Within r2SCAN+SOC, the point defect Zr_Nb (site 1 of 3) in TiNb₇ [I4/mmm] (1 of 28 replaced) is found to have a substitution energy of 0.42 eV.